Simulation summary

a rhombohedral Al2O3(0001)/WN(0001) junction was studied in r2SCAN+rVV10 (remark: an idealized interface; this method failed its lab check), where its inverse interfacial capacitance density at fixed ionic positions equals -1.0 m²/F and its interface contribution to EOT (frozen ions) equals -0.3 Å.

Within r²SCAN, Si(111) contacted by ZrSi, with Zn segregation is found to have an interfacial energy of 0.97 J/m².

Pm-3m NiAl(110) on C2/c Cu6Sn5(100) was studied in r2SCAN+rVV10, where its interfacial work of separation equals 2.15 J/m², its smallest cross-interface atomic separation equals 2.39 Å and its ΔΦ (film relative to the substrate) equals 0.36 eV.

a MgTe(11-20)/La2Zr2O7(110) junction was studied in r2SCAN+rVV10, where its interfacial work of separation equals 0.56 J/m², its smallest cross-interface atomic separation equals 1.95 Å and its interface dipole equals 1.43 eV.